* ZnPt3Ta2 in P4/mmm, tetragonal: DFT-r2SCAN average net Bader charge per Ta atom 1.23 e, average net Bader charge per Pt atom -1.01 e, average net Bader charge per Zn atom 0.57 e
* Zn3Au4Cr in R-3m, rhombohedral: DFT-r2SCAN average net Bader charge per Cr atom 0.97 e, average net Bader charge per Au atom -0.69 e, average net Bader charge per Zn atom 0.60 e
* ordered Ga0.25Al0.75N in Pm, monoclinic: DFT-r2SCAN average net Bader charge per Ga atom 1.65 e, average net Bader charge per Al atom 2.49 e, average net Bader charge per N atom -2.28 e
* ScAgBaSe2S in Cmcm, orthorhombic: DFT-r2SCAN average net Bader charge per Ag atom 0.21 e, average net Bader charge per Ba atom 1.47 e, average net Bader charge per Sc atom 1.84 e, average net Bader charge per Se atom -1.17 e, average net Bader charge per S atom -1.18 e
* ThBiTe in P4/nmm, tetragonal: r2SCAN+rVV10 average net Bader charge per Bi atom -0.61 e, average net Bader charge per Th atom 1.80 e, average net Bader charge per Te atom -1.18 e
* SrAu2In2 in P4/nmm: DFT-r2SCAN average net Bader charge per Sr atom 1.46 e, average net Bader charge per Au atom -1.10 e, average net Bader charge per In atom 0.37 e
* Zr9Mo4Ir in P63/mmc: DFT-r2SCAN average net Bader charge per Zr atom 0.88 e, average net Bader charge per Mo atom -1.31 e, average net Bader charge per Ir atom -2.72 e
* Bi3Pt2Sb in P21, monoclinic: r2SCAN+rVV10 average net Bader charge per Pt atom -0.85 e, average net Bader charge per Bi atom 0.44 e, average net Bader charge per Sb atom 0.40 e
* CdBiCsCl6 in P312, trigonal: r2SCAN+rVV10 average net Bader charge per Cs atom 0.90 e, average net Bader charge per Bi atom 1.77 e, average net Bader charge per Cd atom 1.23 e, average net Bader charge per Cl atom -0.65 e
* Ba4KSb3O12 in Im-3m, cubic: DFT-r2SCAN average net Bader charge per K atom 0.82 e, average net Bader charge per Ba atom 1.61 e, average net Bader charge per Sb atom 2.96 e, average net Bader charge per O atom -1.35 e
* SnPF7 in P1, triclinic: r2SCAN+rVV10 average net Bader charge per Sn atom 1.71 e, average net Bader charge per P atom 4.00 e, average net Bader charge per F atom -0.82 e
* Ta2EuO6 in P4/mmm, tetragonal: DFT-r2SCAN average net Bader charge per Eu atom 1.74 e, average net Bader charge per Ta atom 3.03 e, average net Bader charge per O atom -1.30 e